Calculated properties

Calculations on the (010) B2NAs surface (C2/m) (6.6 Å film) with DFT-PBE yield an electron affinity of 4.7 eV.